DFT results

| compound | case | functional | remark | nearest-neighbour distance from Rh [Å] |
|---|---|---|---|---|
| interstitial Rh in amorphous GeO$_{2}$ | q = +3, average of the lowest-energy sites of the cells | r2SCAN | this method missed its lab check; a learned potential made the glass | 1.91 |